First-principles data

Formula, Symmetry, Method, Result
K₂Te(111)/Ba₃As₂O₈(0001), -, r2SCAN+rVV10, work of separation 0.734 J/m^2; shortest distance across the interface 2.81 Å; interface dipole (ID) 1.01 eV
MgHg₂ZnS₄, "Pmn2₁, no. 31", DFT (r2SCAN), compression modulus 63 GPa